DFT results

Si(111):H with one H per top Si, etch step (*Si)SiH2Cl + HF(g) → *SiH + SiH2ClF(g) (HF breaking the last Si-Si back bond), 1.15 nm^2 surface supercell by r2SCAN+rVV10 → new silicon–hydrogen bond length in the product 1.50 Å